First-principles data

Task: estimate the r²SCAN+rVV10 result for KErTe2 (R-3m).
Answer: stiffness coefficient c11 66.9 GPa, stiffness coefficient c12 17.2 GPa, stiffness coefficient c13 20.3 GPa, stiffness coefficient c33 51.9 GPa, stiffness coefficient c44 23.7 GPa and stiffness coefficient c14 9.8 GPa

Task: estimate the r²SCAN+U+rVV10 result for TiICl2 (#2).
Answer: modulus of the Ti atomic spin moment with SO coupling 0.84 Bohr magnetons and spin contribution to the total magnetic moment with SOC 1.00 μB per formula unit

Task: estimate the r2SCAN meta-GGA result for lanthanum magnesium titanate (#12).
Answer: energy offset between the first and second valence bands 0.01 eV

Q: What does r²SCAN+rVV10 give for Cs2MnNp2Se6 (#12)?
A: The Vzz at the Cs nucleus is -12.5 ×10²¹ V/m², the ηQ(Cs) is 0.00, the absolute value of the nuclear quadrupole coupling constant of cesium is 1.03 MHz, the maximum cesium nuclear quadrupole resonance (NQR) frequency is 0.221 MHz, the Vzz at the Mn nucleus is 0.62 ×10²¹ V/m² and the ηQ(Mn) is 0.32.

Q: What does r2SCAN meta-GGA give for EuMo2Ge2N (#123)?
A: The formation enthalpy is -0.55 eV atom⁻¹.

Task: estimate the HSE06 hybrid DFT result for C26H24Cl2N8NiO10S2 (#2).
Answer: calculated smallest valence-to-conduction band separation at the same k-point 3.53 eV

Q: What does HSE06 hybrid DFT give for Cs2SrUSe4 (#10)?
A: The calculated band gap is 2.38 eV.

Task: estimate the HSE06 hybrid DFT result for Fr2PdH6 (Fm-3m).
Answer: calculated band gap 4.39 eV